Crystal  Case  Theory  Remark  Molecular adsorption energy (negative if bound) [eV]
a-SiO$_2$ with a surface OH coverage of 4.1 per nm²  HfCl4 adsorbed on a full inhibitor layer of methanesulfonic acid (bound by MeSO3H + OH* → CH3SO3* + H2O; 3.4 per nm²), 1.45 nm² of surface per supercell  ωB97M-V//r²SCAN+rVV10  not checked against measurements; one patch of a glass that a learned potential made; the slab has a lower form  -1.51
bare W(110)  MoF6 adsorbed, 1.13 nm² cell  RPBE//r²SCAN+rVV10  not checked against measurements  -1.36
bare Ru(0001)  bis(cyclopentadienyl)dihydridomolybdenum adsorbed, 1.01 nm² cell  RPBE//r²SCAN+rVV10  not checked against measurements; crowded by its periodic images; the adsorbed molecule has a nearly broken bond  -1.32
amorphous Si$_3$N$_4$ surface with 4.3 NH$_2$ nm⁻² and 4.3 NH nm⁻²  tricarbonyl(cycloheptatriene)molybdenum adsorbed on a full inhibitor layer of acetylacetone (enol) (bound by Hacac + NH2* → C5H7O2* + NH3; 3.4 per nm²), less one molecule per cell,, 1.16 nm² of surface per supercell  r²SCAN+rVV10  not checked against measurements; one patch of a glass that a learned potential made; the slab has a lower form  -0.80